Within r²SCAN, a neutral P-on-Al antisite (site 2 of 2) in Ga3Al4P7 (R3) (28-atom cell) is found to have an average nearest-neighbor outward relaxation at the defect site of 0.053 Å and a max. displacement of host atoms of 0.057 Å.
The neutral point defect Pd_Cu (site 3 of 4) in Pd-Au-Cu-Sn compound PdAu2Cu4Sn5 (P3m1) (36-atom cell) was studied in r²SCAN, where its average nearest-neighbor outward relaxation at the defect site equals 0.079 Å and its max. displacement of host atoms equals 0.118 Å.
Within r²SCAN, the neutral point defect Va_Si (site 5 of 5) in Ti3Si5C8 (Pm) (32-atom cell) (remark: doubtful: the cell, or its vacuum, may be too small for this result) is found to have an average nearest-neighbor outward relaxation at the defect site of 0.459 Å and a max. displacement of host atoms of 0.532 Å.
The neutral point defect Va_Se (site 1 of 6) in ordered W0.25Mo0.75S0.5Se1.5 (Pm) (24-atom cell) was studied in r2SCAN+rVV10, where its average nearest-neighbor outward relaxation at the defect site equals -0.049 Å and its max. displacement of host atoms equals 0.085 Å.
The neutral point defect Co_Si in Fe2Co5Si (iron cobalt silicide) (Pbam) (32-atom cell) was studied in r²SCAN, where its average nearest-neighbor outward relaxation at the defect site equals 0.004 Å and its max. displacement of host atoms equals 0.019 Å.
The neutral point defect Va_Nb (site 1 of 4) in Ti2Nb4CN5 (P1) (36-atom cell) was studied in r²SCAN, where its average nearest-neighbor outward relaxation at the defect site equals 0.041 Å and its max. displacement of host atoms equals 0.179 Å.
Within r²SCAN, the neutral point defect Va_Sn (site 2 of 2) in ordered Cd1.5Zn0.5SnO4 (Pm) (28-atom cell) is found to have an average nearest-neighbor outward relaxation at the defect site of 0.181 Å and a max. displacement of host atoms of 0.422 Å.
Within r²SCAN, a neutral Ge vacancy (10-fold site) in HfTi3Ge2Si6 (C2) (36-atom cell) is found to have an average nearest-neighbor outward relaxation at the defect site of -0.038 Å and a max. displacement of host atoms of 0.100 Å.
The neutral point defect Va_Ir in Mn-Ir-Co-Al compound MnIrCoAl (F-43m) (32-atom cell) was studied in PBEsol, where its average nearest-neighbor outward relaxation at the defect site equals -0.150 Å and its max. displacement of host atoms equals 0.190 Å.
The neutral point defect Va_Mo in Mo2VO6 (molybdenum vanadium oxide) (P4_2/mnm) (36-atom cell) was studied in r²SCAN, where its average nearest-neighbor outward relaxation at the defect site equals 0.099 Å and its max. displacement of host atoms equals 0.365 Å.
The neutral point defect Va_Sr (site 2 of 2) in Sr5Cu2O8 (strontium copper oxide) (I4/mmm) (45-atom cell) was studied in r²SCAN, where its average nearest-neighbor outward relaxation at the defect site equals 0.107 Å and its max. displacement of host atoms equals 0.627 Å.
The neutral point defect Va_Co (site 2 of 4) in ordered Ta0.5Nb0.5Co4Al (P3m1) (36-atom cell) was studied in r²SCAN, where its average nearest-neighbor outward relaxation at the defect site equals -0.075 Å and its max. displacement of host atoms equals 0.083 Å.